Simulation summary

crystal; symmetry; case; theory; remark; result
tetragonal Pt2AuZn3; P4/mmm; (110) surface, d_slab = 4.0 Å; r2SCAN; -; E_vac − E_F 4.8 eV
Zr3CoAl3Sn2; P-62m; (10-10) surface, 18.1 Å film; r2SCAN+rVV10; -; E_vac − E_F 3.8 eV
monoclinic ordered SiS0.5Se1.5; Cm; point defect Sb_Si, 12.5% Sb substitution; rVV10; doubtful: the k-mesh, or the interpolation on it, may be too coarse; "total magnetic moment per cell 0.333 μB; maximum site-projected spin moment 0.076 μB"
monoclinic NbCr2Se6; C2/m; two-dimensional crystal, 2 layers thick; vdW-DF2; -; magnetization M 0.6 Bohr magnetons per atom